PET-OMAD-S (machine-learned potential) predicts that tetragonal ZnP2 (zinc phosphide) (I4122) has a formation enthalpy of -0.17 eV atom⁻¹. Experiment gives ZnP2 (phase not stated) a formation enthalpy of -24.3 kcal/mol (298 K).
HISS gives tetragonal TaNi intermetallic (P4/nmm) a lowest Γ-point phonon frequency excluding acoustic modes (imaginary reported as negative) of 151.8 cm-1.